First-principles data

Calculations on monoclinic AlHfF7 in P2_1, No. 4 (temperature: 300) with Boltzmann equation in PET-MAD, on a structure that the potential relaxed and DFT didn't yield a direction-averaged lattice thermal conductivity at 300 K from the phonon BTE with a machine-learning interatomic potential of 4.59 W/m·K, a BTE-calculated κ_latt in the direction of easiest heat flow at 300 K (ML interatomic potential) of 5.04 W/m·K, a phonon thermal conductivity κph in the direction where it is lowest, from the Boltzmann equation with an ML potential at 300 K of 4.29 W/m·K, a max/min LTC anisotropy at 300 K (MLIP-BTE) of 1.18, a directionally averaged lattice thermal conductivity κL of the isotopically pure crystal at 300 K from the phonon BTE with an ML potential of 4.59 W/m·K and a phonon ⟨Γ/ω⟩ at 300 K (MLIP, BTE) of 2.1 %.
With Boltzmann equation in PET-MAD, on a structure that the potential relaxed and DFT didn't, we obtain for BaMg2Sb2 in P-3m1 (temperature: 300, grain: 50) a direction-averaged lattice thermal conductivity at 300 K from the phonon BTE with a machine-learning interatomic potential of 5.78 W/m·K, a BTE-calculated κ_latt in the direction of easiest heat flow at 300 K (ML interatomic potential) of 5.86 W/m·K, a phonon thermal conductivity κph in the direction where it is lowest, from the Boltzmann equation with an ML potential at 300 K of 5.62 W/m·K, a max/min LTC anisotropy at 300 K (MLIP-BTE) of 1.04, a directionally averaged lattice thermal conductivity κL of the isotopically pure crystal at 300 K from the phonon BTE with an ML potential of 5.87 W/m·K and a phonon ⟨Γ/ω⟩ at 300 K (MLIP, BTE) of 1.0 %.